Computed values

Formula, Case, Theory, Shortest Mo–Al bond length between adsorbate and surface [angstrom], Shortest adsorbate-surface Mo-Mo bond length [angstrom], Shortest N–Mo bond length between adsorbate and surface [angstrom], Shortest N–Al bond length between adsorbate and surface [angstrom], Shortest C–Mo bond length between adsorbate and surface [angstrom], Shortest H–Mo bond length between adsorbate and surface [angstrom]
Mo(N(CH3)2)4 coadsorbed with 5.4 Al per nm² on Mo(321), slab cell with a surface area of 1.67 nm², rev-vdW-DF2, 2.51, 2.76, 2.21, 1.95, 2.52, 2.16